DFT results

CuSe₂ (010) (Pnnm) contact to MgI₂ (0001) (P3̄m1); r2SCAN+rVV10 with HSE06 band edges (remark: this method failed a lab check: a barrier's change between two metals on one substrate); electron Schottky barrier 2.55 eV; hole Schottky barrier 1.59 eV
SiO₂ [No. 217]; DFT-r2SCAN; bulk elastic modulus 20 GPa [experiment: SiO2 (amorphous, fused silica): bulk modulus 38 GPa]
film of CuI (100) (F4̄3m) on TlCl (100) (Pm3̄m), lattice match 2; r2SCAN+rVV10; ideal work of separation 0.154 J m-2; shortest nearest-neighbour distance across the interface 3.65 Å; interface dipole potential -0.0280 eV
PtSeS on ZrSSe; r2SCAN+rVV10 with HSE06 band edges; barrier height for electrons going from ZrSSe to PtSeS 0.347 eV
IrGe/In₂AsP (110); DFT-r2SCAN; specific interface energy γi 0.720 J m-2
Cu/InP (110); DFT-r2SCAN; specific interface energy γi 1.02 J m-2
film of MgAl₂O₄ (110) (Fd3̄m) on Ga₂AsP (100) (P4̄m2) [zincblende (110)]; r2SCAN+rVV10; ideal work of separation 1.16 J m-2; shortest nearest-neighbour distance across the interface 1.93 Å; interface dipole potential -1.16 eV
Mo (100) (Im3̄m) contact to MgF₂ (110) (P4₂/mnm), lattice match 3; r2SCAN+rVV10 with HSE06 band edges (remark: this method failed a lab check: a barrier's change between two metals on one substrate); electron Schottky barrier 2.34 eV; hole Schottky barrier 7.29 eV
film of CdS (110) (F4̄3m) on Ge (100) (Fd3̄m), lattice match 2; r2SCAN+rVV10; shortest nearest-neighbour distance across the interface 2.29 Å; interface dipole potential 0.155 eV
film of LaZn (110) (Pm3̄m) on CaS (100) (Fm3̄m); r2SCAN+rVV10; shortest nearest-neighbour distance across the interface 2.99 Å; interface dipole potential 0.929 eV
P42/mnm MgF2(101) on Cmcm InPO4(010); r2SCAN+rVV10 with HSE06 band edges; barrier height for holes going from MgF₂ to InPO₄ -1.83 eV; barrier height for electrons going from InPO₄ to MgF₂ 3.28 eV
In0.1875Ga0.8125Sb/In0.25Al0.75Sb on GaSb(001); HSE06+SOC; barrier height for electrons going from In₀.₁₈₇₅Ga₀.₈₁₂₅Sb to In₀.₂₅Al₀.₇₅Sb 0.532 eV; barrier height for holes going from In₀.₁₈₇₅Ga₀.₈₁₂₅Sb to In₀.₂₅Al₀.₇₅Sb 0.305 eV; calculated Eg(In₀.₁₈₇₅Ga₀.₈₁₂₅Sb) 0.425 eV; calculated Eg(In₀.₂₅Al₀.₇₅Sb) 1.26 eV